Computed values

## W_2 cluster on the clean m-ZrO<sub>2</sub>(-111) surface
r2SCAN+rVV10 results
remark: this method missed its lab check; reactions weren't searched for, so a lower one may exist
energy of a surface-bond-breaking form relative to the ground-state intact form: -0.59 eV

## zinc(II) oxide (P6<sub>3</sub>mc), wurtzite-type, equal biaxial tensile strain parallel to (10-10), out-of-plane lattice parameter optimized
r2SCAN results
in-plane Cauchy stress (σ<sub>1</sub> + σ<sub>2</sub>)/2 under 12% biaxial strain: 21.0 GPa